When the reaction [C2H4]H* + RuO4 → [C2H4]ORuO2(OH)* at a full inhibitor layer of iodoethane (bound by EtI → C2H5* + I*; 2.7 per nm²) on bare copper(111) (1.48 nm² cell, gas at 10 Pa) is calculated with transition-state theory on r2SCAN+rVV10 (remark: not checked against measurements; an upper limit; with estimated vibrations), the log10 of the reactive sticking coefficient at 250 °C is 0.0.
When N on O's site next to Si on Ga's site in InGaZnO4 (P2/m) (with its cations ordered, in its lowest form at each charge) is calculated with DFT-HSE06 (remark: the supercell may bias an open shell's anisotropy; not checked against measurements), the formation energy change ΔE_form at the VBM for defect charge +1 and a -1.5% hydrostatic change in cell volume is -3 meV, the formation energy change ΔE_form at the VBM for defect charge +1 and a +1.5% hydrostatic change in cell volume is -8 meV, the change in defect formation energy at -2% biaxial strain in the (001) plane for charge state +1, with the Fermi level at the VBM is -304 meV, the change in defect formation energy at +2% biaxial strain in the (001) plane for charge state +1, with the Fermi level at the VBM is 249 meV, the ΔE^f (q = +1, E_F = E_v, σ ∥ [100], ε = -1%) is -33 meV and the ΔE^f (q = +1, E_F = E_v, σ ∥ [100], ε = +1%) is 32 meV.